Calculated properties

PET-OMAD-S (machine-learned potential) gives a ZnSr$_2$NAs(100) slab in No. 11 (thickness t = 6.5 Å) a surface energy of 0.56 J/m².
WC gives the (10-10) surface of La3MnGa3Ge2 in P-62m (18.7 Å film) (remark: not the ground state; doubtful: it includes the strain energy of another functional's geometry) a surface energy of 1.12 J/m².
PBEsol gives a CuGeSiP$_3$(010) slab in No. 8 (thickness t = 5.6 Å) a surface energy of 0.89 J/m².
PET-MAD-S 1.6 (machine-learned potential) predicts that the (11-20) surface of PtPd2Te6 in R-3 (10.5 Å film) has a surface energy of 0.38 J/m².
PBEsol gives the (110) surface of Hf4PdCu in P4/mmm (4.5 Å film) a surface energy of 2.00 J/m².
LDA gives the (001) surface of Zr2Sn in Pnma (18.2 Å film) (remark: doubtful: it includes the strain energy of another functional's geometry) a surface energy of 2.03 J/m².
SevenNet-0 (machine-learned potential) predicts that a Bi$_3$SbTe$_2$(010) slab in No. 15 (thickness t = 7.0 Å) has a surface energy of 0.21 J/m².
r2SCAN+SOC gives the (010) surface of Nb5Ge in Cmmm (6.8 Å film) a surface energy of 2.69 J/m².
WC gives the (010) surface of Ti3Ru3Ni2Al2 in Amm2 (8.3 Å film) (remark: doubtful: it includes the strain energy of another functional's geometry) a surface energy of 2.48 J/m².
rev-vdW-DF2 gives a ZnMgSr$_2$(110) slab in No. 123 (thickness t = 11.0 Å) (remark: doubtful: it includes the strain energy of another functional's geometry) a surface energy of 0.59 J/m².
HSE06 predicts that a CuIr$_2$Sc$_3$(110) slab in No. 123 (thickness t = 4.4 Å) (remark: doubtful: it includes the strain energy of another functional's geometry) has a surface energy of 1.57 J/m².
r²SCAN gives the (11-20) surface of SnGe4S2Te3 in R3m (4.1 Å film) a surface energy of 0.17 J/m².
PET-OMAD-S (machine-learned potential) predicts that a Cu$_6$Ag(110) slab in No. 71 (thickness t = 10.5 Å) has a surface energy of 1.47 J/m².
PBEsol gives a GaCoMo(110) slab in No. 216 (thickness t = 5.9 Å) a surface energy of 2.74 J/m².
HSEsol predicts that a PtRu$_4$Sc$_5$(101) slab in No. 123 (thickness t = 9.4 Å) (remark: doubtful: it includes the strain energy of another functional's geometry) has a surface energy of 2.53 J/m².
PBEsol predicts that a NiRb$_2$Br$_4$Cl$_2$(101) slab in No. 139 (thickness t = 5.8 Å) has a surface energy of 0.09 J/m².
HSEsol gives an InAgMg$_2$S$_4$(010) slab in No. 8 (thickness t = 6.1 Å) (remark: doubtful: it includes the strain energy of another functional's geometry) a surface energy of 0.56 J/m².
HSE06 gives the (0001) surface of 9R Li in R-3m (7.4 Å film) (remark: doubtful: it includes the strain energy of another functional's geometry) a surface energy of 0.50 J/m².
LDA gives a Ni$_2$PtFe$_4$Mn(010) slab in No. 8 (thickness t = 6.8 Å) (remark: doubtful: it includes the strain energy of another functional's geometry) a surface energy of 2.97 J/m².
r²SCAN gives an In$_4$TlI$_5$(100) slab in No. 71 (thickness t = 9.6 Å) a surface energy of 0.11 J/m².
SOGGA gives an AuTa$_4$SiC$_2$(11$\bar{2}$0) slab in No. 187 (thickness t = 4.8 Å) (remark: doubtful: it includes the strain energy of another functional's geometry) a surface energy of 2.86 J/m².
PBEsol predicts that a Cd$_3$MgSe$_3$Te(11$\bar{2}$0) slab in No. 156 (thickness t = 8.7 Å) has a surface energy of 0.29 J/m².
PBEsol gives the (100) surface of SrRhSn in P4/nmm (11.2 Å film) a surface energy of 0.78 J/m².
PBEsol gives a Zn$_4$PtHf$_5$(101) slab in No. 123 (thickness t = 6.5 Å) a surface energy of 2.00 J/m².
r2SCAN+D3(BJ) predicts that an Ag$_2$RbCl$_3$(100) slab in No. 71 (thickness t = 8.5 Å) has a surface energy of 0.36 J/m².
PBEsol gives a GaCr$_2$C(11$\bar{2}$0) slab in No. 160 (thickness t = 8.5 Å) a surface energy of 2.65 J/m².
PBEsol predicts that a Cd$_2$Rb$_2$SSe$_2$(110) slab in No. 12 (thickness t = 4.1 Å) has a surface energy of 0.29 J/m².
r2SCAN+SOC gives an Al$_2$Hf$_6$N(111) slab in No. 225 (thickness t = 20.1 Å) (remark: doubtful: it includes the strain energy of another functional's geometry) a surface energy of 1.99 J/m².
r2SCAN+rVV10 predicts that a GaVO$_2$(11$\bar{2}$0) slab in No. 166 (thickness t = 4.1 Å) has a surface energy of 1.45 J/m².
PBEsol gives an Al$_4$AgNiCo$_2$(100) slab in No. 65 (thickness t = 15.1 Å) a surface energy of 1.99 J/m².
PBEsol gives the (100) surface of Au5Ag2Al in Pbam (11.2 Å film) a surface energy of 1.16 J/m².
LDA gives an In$_3$Te(11$\bar{2}$0) slab in No. 166 (thickness t = 8.2 Å) (remark: doubtful: it includes the strain energy of another functional's geometry) a surface energy of 0.44 J/m².